1. Ta₂VWN₆ (tantalum vanadium tungsten nitride) (Pmm2, #25): DFT-r2SCAN max. atomic moment 0.60 Bohr magnetons, saturation magnetisation μ_0M_s 0.07 T, Fermi-level spin polarization magnitude 4 %, energy of the lowest non-ferromagnetic order relative to the ferromagnetic state 0.0 meV per magnetic atom
2. MgHfFe₃Ge (magnesium hafnium iron germanide) (P-3m1, #164): DFT-r2SCAN max. atomic moment 2.47 Bohr magnetons, saturation magnetisation μ_0M_s 0.00 T, Fermi-level spin polarization magnitude 0.0 %, energy of the lowest non-ferromagnetic order relative to the ferromagnetic state -16 meV per magnetic atom
3. FeNiGa intermetallic (P6₃/mmc, #194): DFT-PBE max. atomic moment 2.49 Bohr magnetons, saturation magnetisation μ_0M_s 0.83 T, Fermi-level spin polarization magnitude 58 %, energy of the lowest non-ferromagnetic order relative to the ferromagnetic state 26 meV per magnetic atom
4. Mg2MnAs2 (Ibam): DFT-r2SCAN max. atomic moment 3.64 Bohr magnetons, saturation magnetisation μ_0M_s 0.00 T, energy of the lowest non-ferromagnetic order relative to the ferromagnetic state -426 meV per magnetic atom